Simulation summary

According to DFT (PBEsol), Ir₄La₂GeSi₃ [P4̄m2] has a density of states N(E) averaged over approximately EF ± 0.4 eV of 0.522 states/eV per atom.
At the HISS level, Pb substituting for Sn in Sc2Pd2Sn [P4/mbm] (1 in 6) shows a density of states N(E) averaged over approximately EF ± 0.4 eV of 0.407 states/eV per atom.